Simulation summary

According to HSE06, Ti on Al's site in alpha-Al2O3 [R-3c] has a zero-phonon line (ZPL) for electron capture at q = +1 of 4.07 eV, an E_rel (e⁻ capture at q = +1) of 1.31 eV, an average phonon energy ⟨ħω⟩ for electron trapping at a defect of charge +1 of 98 meV, a lower bound on the Huang–Rhys factor S for electron capture in charge state +1 of 13.3, a classical NMP barrier (e⁻ capture, initial charge state +1) of 1.46 eV and a PL peak position for radiative electron capture by the +1 charge state of 2.76 eV.